DFT results

Ge(111)/Y3Ge5(0001) heterointerface with Ga atoms occupying Ge sites (at a coverage of 1.2 × 10¹⁴ atoms cm⁻²) was studied in HSE06 (remark: an idealized interface; the same calculation in r2SCAN failed its lab check), where its electron injection barrier at the contact equals 0.29 eV and its p-type Schottky barrier height equals 0.46 eV.
Within HSE06, interstitial F at the C54-TiSi2(311)/Si(111) interface (at a coverage of 1.3 × 10¹⁴ atoms cm⁻²) (remark: another sort of site lies lower; the contact is strongly strained; an idealized interface; the same calculation in r2SCAN failed its lab check) is found to have an energy of an interstitial in Si away from the interface, relative to the main interface site of 1.38 eV, a site energy when replacing a host atom in the second silicon atomic layer, with the main interface site taken as zero of -0.17 eV, an energy difference, interfacial interstitial minus principal interface site of 0.00 eV and a ΔE of the interstitial in bulk C54 TiSi2, referenced to the main interface site of 2.26 eV.
the In0.8125Ga0.1875As/InAs0.0625P0.9375 heterojunction, strained to In0.6875Al0.3125As (001) was studied in HSE06 + spin-orbit coupling, where its CBM of InAs0.0625P0.9375 relative to In0.8125Ga0.1875As equals 0.405 eV, its VBM of In0.8125Ga0.1875As relative to InAs0.0625P0.9375 equals 0.397 eV, its calculated energy gap of In0.8125Ga0.1875As equals 0.407 eV and its calculated energy gap of InAs0.0625P0.9375 equals 1.208 eV.
GaAs/ZnS0.25Se0.75 on GaAs(110) was studied in HSE06 + spin-orbit coupling (remark: this method failed a lab check: barrier for electrons), where its CBM of ZnS0.25Se0.75 relative to GaAs equals 0.041 eV.
the Si0.5Ge0.5/Si(110) heterojunction with Sb on an interfacial Ge or Si site (at a coverage of 1.19 × 10¹⁴ atoms cm⁻²) was studied in HSE06 (remark: the alloy is an ordered stand-in), where its ΔE vs. main interface site (Si site, Si interior) equals -0.02 eV, its E_rel (substitutional, Si atomic layer 3, main interface site = 0) equals 0.00 eV, its energy with respect to the main interfacial site when replacing germanium in the first atomic layer of Si0.5Ge0.5 equals 0.00 eV and its ΔE (substituting for Ge in bulk Si0.5Ge0.5, relative to the main interface site) equals 0.01 eV.
Within r²SCAN+rVV10, Fm-3m Pd(100) on P-1 Nb2Se9(001) (remark: this method failed a lab check: work of separation) is found to have a work of separation W_sep of 2.08 J m⁻².
Within r²SCAN+rVV10, a film of Sr2Ge(100) on La2SiO5(10-1) is found to have a work of separation W_sep of 0.84 J m⁻², a shortest film–substrate distance of 2.40 Å and an interface dipole Δ of -0.34 eV.
Within r²SCAN with HSE06 band edges, the Hf2Cu/GaN(0001) interface (remark: this method failed its lab check) is found to have an n-type Schottky barrier of 1.71 eV and a p-type Schottky barrier of 1.45 eV.
a film of K3Bi(0001) on SnTe(100) was studied in r²SCAN+rVV10, where its work of separation W_sep equals 0.59 J m⁻², its shortest film–substrate distance equals 3.02 Å and its interface dipole Δ equals -2.25 eV.
Within HSE06, Bi_Si at the GaP/Si(001) heterointerface (at a coverage of 1.69 × 10¹⁴ atoms cm⁻²) is found to have a segregation energy relative to bulk silicon of 0.04 eV.
Within r²SCAN+rVV10, Al3Sc(111) on orthorhombic perovskite-structured LaScO3(100) (remark: this method failed a lab check: a work of adhesion's change between two substrates) is found to have a work of separation W_sep of 1.28 J m⁻², a min(W_sep, 2γ_metal) of 1.28 J m⁻² and a wetting angle of 98 deg.
Rh(001) on N-ended δ-MoN-structured MoN(11−20) was studied in r²SCAN+rVV10, where its work of separation W_sep equals 3.03 J m⁻², its min(W_sep, 2γ_metal) equals 3.03 J m⁻², its wetting angle equals 91 deg and its interface spacing equals 0.80 Å.
Within HSE06 + spin-orbit coupling, the Si0.75Ge0.25/Si0.9375Ge0.0625 heterojunction, strained to Si0.75Ge0.25 (110) is found to have a CBM of Si0.9375Ge0.0625 relative to Si0.75Ge0.25 of -0.100 eV, a VBM of Si0.75Ge0.25 relative to Si0.9375Ge0.0625 of 0.120 eV, a calculated energy gap of Si0.75Ge0.25 of 1.035 eV and a calculated energy gap of Si0.9375Ge0.0625 of 1.055 eV.
AlInP2(112) [zincblende (110)]/BeTe(110) was studied in HSE06 (remark: not checked against measurements), where its VBM of AlInP2 relative to BeTe equals -0.46 eV and its CBM of AlInP2 relative to BeTe equals -0.66 eV.
Within r2SCAN, Pd3Co/a-Al2O3 (remark: a learned potential made the glass) is found to have a work function of the separated electrode of 4.816 eV and an unrelaxed Wad of 1.125 J m⁻².
Within r²SCAN+rVV10 with dielectric-dependent hybrid r²SCAN band edges, AlAs(110)/ZnGeAs2(110) (remark: not checked against measurements) is found to have a VBM of AlAs relative to ZnGeAs2 of -0.76 eV and a CBM of AlAs relative to ZnGeAs2 of 0.51 eV.
the GaN–a-Si0.6Zr0.4O1.45N0.36 interface was studied in dielectric-dependent PBE0 (remark: a learned potential made the glass), where its calculated gate dielectric bandgap equals 5.886 eV.
Within r²SCAN+rVV10 with HSE06 band edges, CuPd(110) on In2O3(0001) (corundum type) is found to have an n-type Schottky barrier of 0.05 eV.
Within r²SCAN+rVV10 with HSE06 band edges, TmN(100)/hexagonal GaN(11-20) (remark: 4f levels left out) is found to have a VBM of TmN relative to GaN of 1.30 eV and a CBM of TmN relative to GaN of -0.97 eV.
Within HSE06, P substituting for N at the Al0.25Ga0.75N/GaN(0001) heterointerface (at a coverage of 2.85 × 10¹⁴ atoms cm⁻²) is found to have an E_seg (relative to bulk GaN) of -0.02 eV, an E_seg (relative to bulk Al0.25Ga0.75N) of -0.31 eV, a partitioning energy (bulk Al0.25Ga0.75N minus bulk GaN) of 0.29 eV and a band offset shift (Al0.25Ga0.75N − GaN) of -0.20 eV.
Within r2SCAN, crystalline TaZrN2/a-Al2O3 (remark: a learned potential made the glass; this method failed its lab check) is found to have an EWF of 4.611 eV.
V3Co/a-HfO2 was studied in r2SCAN (remark: a learned potential made the glass), where its work function of the separated electrode equals 3.864 eV and its unrelaxed Wad equals 3.518 J m⁻².
Within r²SCAN+rVV10, R-3m HgIn(11-20) on P63/mmc Mo2GaC(10-10) is found to have a work of separation W_sep of 1.64 J m⁻², a shortest film–substrate distance of 2.50 Å and an interfacial contact potential of -0.25 eV.
the ZrPd3/Si(110) interface was studied in r2SCAN, where its interfacial energy γ equals 0.74 J m⁻².
a film of TaB2(10-12) on SrTe(100) was studied in r²SCAN+rVV10, where its shortest film–substrate distance equals 2.79 Å and its interface dipole Δ equals 1.20 eV.
the PdBi2/ZnO(000-1) interface was studied in r²SCAN with HSE06 band edges (remark: this method failed its lab check), where its n-type Schottky barrier equals 0.76 eV and its p-type Schottky barrier equals 1.74 eV.
Within r²SCAN+rVV10, a film of LaRh2(110) on cubic CdSe(110) (remark: this method failed a lab check: work of separation) is found to have a work of separation W_sep of 1.96 J m⁻².
Pb(001) on Ta2C(01−11) (anti-CdI2 structure) was studied in r²SCAN+rVV10, where its work of separation W_sep equals 1.68 J m⁻², its min(W_sep, 2γ_metal) equals 0.93 J m⁻², its wetting angle equals 0 deg and its interface spacing equals 2.40 Å.
F-43m CuBr(110) on P-4m2 AlInAs2(112) [zincblende (110)], fit 2 was studied in HSE06 (remark: this method missed its lab check), where its VBM of CuBr relative to AlInAs2 equals -0.45 eV and its CBM of CuBr relative to AlInAs2 equals 0.32 eV.
Within r²SCAN+rVV10, the 2D heterostructure In2Se3-tet/HfSe3 is found to have an Eb of 14.07 meV Å⁻², an interlayer separation of 3.547 Å and an interface dipole Δ of 0.017 eV.
a Sn(101) contact to ML PtSe2 was studied in r²SCAN+rVV10 with HSE06 band edges (remark: this method failed a lab check: a barrier's change between two contacts, against spectra), where its n-type Schottky barrier equals 0.756 eV and its p-type Schottky barrier equals 0.986 eV.
Within r²SCAN+rVV10 with HSE06 band edges, HfSiO4(110) covered by TaN(11-20) [P-62m] (remark: this method failed a lab check: a barrier's change between two metals on one substrate) is found to have an n-type Schottky barrier of 3.21 eV and a p-type Schottky barrier of 4.08 eV.